Calculated properties

According to r²SCAN on r²SCAN+rVV10 geometries, a surface Al atom (bonded to 5 O; 1.4 Å below the adsorbate-free surface's top heavy atom) beside the adsorbed product of the step O-MoCl4* + H2O → O-MoCl3(OH)* + HCl (earlier: MoCl5 binds at O-H and loses Cl as HCl) on hydroxylated α-Al2O3(0001) (15.3 bridging OH/nm²) (θ = 0.73 nm⁻²) (remark: the product may have lower forms) has a Bader charge of Al (ground state) of 2.50 e and a Bader charge of Al (with the core hole, counting its charge) of 2.97 e.